ZrNi2Si2 in I4/mmm, +1.2% biaxial strain in the (001) plane / r²SCAN+SOC / computed E_gap: 0.00 eV
tetragonal La₂Cu₂GeSi in P4mm, No. 99 / DFT (r2SCAN) / computed E_gap: 0.00 eV
monoclinic HgN₂ in C2/m, No. 12 / hybrid DFT (HSE06) / computed E_gap: 1.01 eV
Mg3CdO4 in C2/m / hybrid DFT (HSE06) / computed E_gap: 4.01 eV